DFT results

HfPtAl [P-62m] by PET-MAD-S 1.6 (machine-learned potential) → mean atomic volume 17 Å³/atom
Mn2FeGa [Fm-3m, No. 225] by HSE06 hybrid DFT → calculated energy band gap 0.0 eV